{"formula": "IrIn", "sg": "Cmcm", "xc": "DFT (r2SCAN)", "total magnetic moment per atom [Bohr magnetons per atom]": 0.00}
{"formula": "BiTlCs2S3", "sg": "Pnma, orthorhombic", "xc": "r2SCAN+rVV10", "average surface energy γ_avg of the Wulff particle [J/m2]": 0.23, "particle flatness (Wulff model)": 1.05, "particle elongation (Gibbs–Wulff construction)": 1.02, "Wulff shape sphericity Ψ": 0.96, "formation energy ΔEf for a 5 nm crystallite [eV per atom]": -0.790}
{"formula": "ZnSmAsO", "sg": "P4/nmm, tetragonal", "xc": "DFT (r2SCAN)", "bulk modulus B [GPa]": 81}
{"formula": "HfBeCu2Te4", "sg": "I-4, tetragonal", "case": "spin polarization neglected", "xc": "hybrid DFT (HSE06)", "computed E_gap [eV]": 1.63}
{"formula": "Bi6Sr4O19", "sg": "I23, cubic", "xc": "DFT (r2SCAN)", "bulk modulus B [GPa]": 54}
{"formula": "Ni4CuCa2Sr4O15", "sg": "C2, monoclinic", "xc": "hybrid DFT (HSE06)", "computed smallest valence-to-conduction band separation at the same k-point [eV]": 0.29}
{"formula": "Sn3LiNa2N3", "sg": "P31m, trigonal", "xc": "r2SCAN+rVV10", "formation enthalpy [eV per atom]": -0.25}
{"formula": "Ti3HfMg4N8", "sg": "P2/m, monoclinic", "case": "(211) facet", "xc": "the study of adsorption in HSE06 (starting from r2SCAN+rVV10's structures)", "adsorption energy E_ads of CO calculated with the HSE06 hybrid functional [eV]": -1.02}